With r2SCAN meta-GGA, we obtain for Cr4TiZr in P6_3mc, hexagonal a crystallographic density Dx of 6.74 g/cm^3, an energy relative to competing phases of 165 meV atom⁻¹, an E_coh of 3.89 eV/atom and a D(EF) of 0.54 per eV per atom.

Calculations on Ca4Y2Th2Te11 in P-3m1 with HSE06 hybrid DFT yield a computed bandgap energy of 1.55 eV.